## junction of two bcc Mo(110) electrodes separated by O at 28.5 atoms per nm², from bottom to top, no twist between close-packed directions
RPBE results
remark: the same calculation in r2SCAN missed its lab check; an idealized interface; the parted faces rebuild; a lower structure may exist
W_sep (weakest cleavage plane): 0.32 J/m2

## fcc Cu(001) junction with an O areal density of 15.6 × 10¹⁸ m⁻² between the two Cu leads, from bottom to top, no twist between close-packed directions
RPBE results
remark: the same calculation in r2SCAN missed its lab check; an idealized interface; the parted faces rebuild; a lower structure may exist
W_sep (weakest cleavage plane): 0.20 J/m2

## Σ3 [1-10] asymmetric tilt grain boundary with boundary planes (44-5) and (-2-27) in bcc W
r²SCAN results
remark: not checked against measurements
separation work: 6.67 J/m2

## fcc Rh(001) junction with an C areal density of 6.9 × 10¹⁸ m⁻² between the two Rh leads, from bottom to top, no twist between close-packed directions
GGA-PBEsol results
remark: the same calculation in r2SCAN missed its lab check; an idealized interface
W_sep (weakest cleavage plane): 4.12 J/m2

## the fcc Ir(111) / 27.8 O atoms per nm² / fcc Ir(111) junction, listed from the bottom up, close-packed rows parallel, the two leads twinned
GGA-PBEsol results
remark: the same calculation in r2SCAN missed its lab check; an idealized interface
W_sep (weakest cleavage plane): 1.81 J/m2

## Σ13 (510)[001] symmetric tilt grain boundary in C11b MoSi2
GGA-PBEsol results
remark: not checked against measurements
separation work: 4.35 J/m2

## Σ17 (223)[1-10] symmetric tilt grain boundary in L12 Al3Sc
GGA-PBEsol results
remark: not checked against measurements
separation work: 2.27 J/m2

## Σ37 (743)[-111] symmetric tilt grain boundary in bcc Ta
GGA-PBEsol results
remark: not checked against measurements; the work of separation may be too high; may not be converged; may depend on the cell's size
separation work: 5.06 J/m2